DFT results

r2SCAN meta-GGA predicts that Ti at the Σ11 (332)[1-10] symmetric tilt grain boundary in bcc Mo (substituting for Mo, 1.07 solute atoms per nm²) (remark: the solute's site lies off the boundary plane) has a d_min(Ti-Mo) of 2.70 Å, a Ti solute Bader net charge of 1.22 e and a normal expansion relative to the clean grain boundary of 0.00 Å.